According to r²SCAN+rVV10, V substituting for Ti in ZrTiN2 [R-3m] (25% V) has a density of states within about 0.4 eV of the Fermi level of 0.336 states/eV per atom, a spin polarisation near the Fermi level of -5.67 % and a largest spin moment on one atom of 1.721 μB.
At the PBE level, a neutral Mo-on-Nb antisite in NbMoB4 [P6/mmm] (24-atom cell) shows a density of states within about 0.4 eV of the Fermi level of 0.411 states/eV per atom.
At the PBE level, vanadium on the Os site in rhombohedral Li2PtOsO6 [R-3, No. 148] (1 in 4) shows a density of states within about 0.4 eV of the Fermi level of 0.334 states/eV per atom.
According to r2SCAN, tetragonal ordered Hf0.5Zr0.5N [I41/amd, No. 141] has a density of states within about 0.4 eV of the Fermi level of 0.310 states/eV per atom.
According to LDA, neutral Mg on the Au site in tetragonal Mg6AuAg [P4/mmm, No. 123] (32-atom cell) has a density of states within about 0.4 eV of the Fermi level of 0.362 states/eV per atom.
At the SCAN level, tetragonal WIrO4 [I41md, No. 109] shows a density of states within about 0.4 eV of the Fermi level of 0.432 states/eV per atom.
According to r2SCAN, monoclinic SnSi4Ge4C [Cm, No. 8] has a density of states within about 0.4 eV of the Fermi level of 0.082 states/eV per atom.
At the PBE+D3(BJ) level, monoclinic HfZrSe3Te [Pm, No. 6] shows a density of states within about 0.4 eV of the Fermi level of 0.187 states/eV per atom.
According to r2SCAN, Se on the N site (site 1 of 4) in monoclinic In2AlN2As [Pm, No. 6] (25% Se) has a density of states within about 0.4 eV of the Fermi level of 0.175 states/eV per atom.
At the PW91 level, orthorhombic NiGe shows a density of states within about 0.4 eV of the Fermi level of 0.304 states/eV per atom.
At the rSCAN level, a neutral N interstitial defect in 2H-NbS2 (24-atom cell) (remark: doubtful) shows a density of states within about 0.4 eV of the Fermi level of 0.441 states/eV per atom.
At the revTPSS level, Fe on the Mo site (site 1 of 3) in orthorhombic NbMo3S8 [Pmm2, No. 25] (1 in 6) shows a density of states within about 0.4 eV of the Fermi level of 0.379 states/eV per atom, a spin polarisation near the Fermi level of 17.14 %, a net spin moment of the cell of 1.456 μB and a largest spin moment on one atom of 1.275 μB.
According to SCAN, C on the N site (next to 4 Nb and 2 Ta) in orthorhombic ordered Ta0.5Nb0.5N [Pmm2, No. 25] (25% C) has a density of states within about 0.4 eV of the Fermi level of 0.325 states/eV per atom.
At the rev-vdW-DF2 level, Nb on the Ta site in hexagonal TaWS2Se2 [P-6m2, No. 187] (1 in 4) (remark: doubtful) shows a density of states within about 0.4 eV of the Fermi level of 0.389 states/eV per atom.
At the r²SCAN+rVV10 level, Na on the Hf site (site 1 of 2) in orthorhombic Hf2NbTi5Si8 [Pmm2, No. 25] (1 in 4) shows a density of states within about 0.4 eV of the Fermi level of 0.526 states/eV per atom.
At the r2SCAN level, NbWSe4 [C2/m] shows a density of states within about 0.4 eV of the Fermi level of 0.433 states/eV per atom.
According to r²SCAN+rVV10, MoTaS2Se2 [P3m1] has a density of states within about 0.4 eV of the Fermi level of 0.338 states/eV per atom.
According to r2SCAN, D019 ZrNi3 [P63/mmc] has a density of states within about 0.4 eV of the Fermi level of 0.334 states/eV per atom.
At the SCAN level, orthorhombic Sr2Pd4BiAsP2 [Amm2, No. 38] shows a density of states within about 0.4 eV of the Fermi level of 0.380 states/eV per atom and an energy of mixing from SrPd2AsP and SrPd2BiP in the I4mm structure of -5.152 meV/atom.
According to PBEsol, Mo on the Ti site in trigonal HfTi2N3 [P-3m1, No. 164] (12.5% Mo) has a density of states within about 0.4 eV of the Fermi level of 0.370 states/eV per atom.
At the r2SCAN level, Fe on the vanadium site in Cu3Au-type VPt3 (1 in 8) shows a density of states within about 0.4 eV of the Fermi level of 0.877 states/eV per atom, a spin polarisation near the Fermi level of 45.01 %, a net spin moment of the cell of 14.26 μB and a largest spin moment on one atom of 3.641 μB.
According to PBE, Ta on the Hf site in trigonal LiYHfZr [P3m1, No. 156] (25% Ta) has a density of states within about 0.4 eV of the Fermi level of 1.094 states/eV per atom.
According to PBEsol, rhombohedral ZrTiNO [R3m, No. 160] has a density of states within about 0.4 eV of the Fermi level of 0.406 states/eV per atom.
At the PBEsol level, CaIrO3 [Cmcm] shows a density of states within about 0.4 eV of the Fermi level of 0.486 states/eV per atom, a spin polarisation near the Fermi level of -14.03 % and a largest spin moment on one atom of 0.398 μB.